Computed values

Sc6GeAs3P2 (C2/m)
functional: r2SCAN
CIELAB lightness L*: 69
a* coordinate in CIELAB color space: -1
CIE 1976 b* coordinate: 0.00
C* (CIELAB color): 1

LaCoAsN (P4/nmm)
functional: r2SCAN
CIELAB lightness L*: 65
a* coordinate in CIELAB color space: -3
CIE 1976 b* coordinate: -3
C* (CIELAB color): 4

Ca2Au3GaAl4 (P-4m2)
functional: r2SCAN
CIELAB lightness L*: 84
a* coordinate in CIELAB color space: 3
CIE 1976 b* coordinate: 9
C* (CIELAB color): 10

MgTiZn2 (Fm-3m)
functional: r2SCAN
CIELAB lightness L*: 76
a* coordinate in CIELAB color space: -4
CIE 1976 b* coordinate: 5
C* (CIELAB color): 6

Sc2Zn4Al3 (Cmce)
functional: r2SCAN
CIELAB lightness L*: 81
a* coordinate in CIELAB color space: 1
CIE 1976 b* coordinate: 2
C* (CIELAB color): 3

Ca5Ag2Ge (I4/mcm)
functional: r2SCAN
CIELAB lightness L*: 80
a* coordinate in CIELAB color space: 0.00
CIE 1976 b* coordinate: 8
C* (CIELAB color): 8

NbPd7 (I4/mmm)
functional: r2SCAN
CIELAB lightness L*: 84
a* coordinate in CIELAB color space: 3
CIE 1976 b* coordinate: 2
C* (CIELAB color): 3

YRhAl3 (Pnma)
functional: r2SCAN
CIELAB lightness L*: 72
a* coordinate in CIELAB color space: 8
CIE 1976 b* coordinate: 4
C* (CIELAB color): 9

Sr3Al3Si2 (Cmcm)
functional: r2SCAN
CIELAB lightness L*: 72
a* coordinate in CIELAB color space: 0.00
CIE 1976 b* coordinate: -3
C* (CIELAB color): 3

IrBi2 (Pnnm)
functional: r2SCAN+rVV10
CIELAB lightness L*: 76
a* coordinate in CIELAB color space: -1
CIE 1976 b* coordinate: -3
C* (CIELAB color): 3

Mn2TiGa (Fm-3m)
functional: r2SCAN
CIELAB lightness L*: 76
a* coordinate in CIELAB color space: 2
CIE 1976 b* coordinate: 7
C* (CIELAB color): 7

Ta2Pt9In (P4/mmm)
functional: r2SCAN
CIELAB lightness L*: 81
a* coordinate in CIELAB color space: -1
CIE 1976 b* coordinate: -2
C* (CIELAB color): 3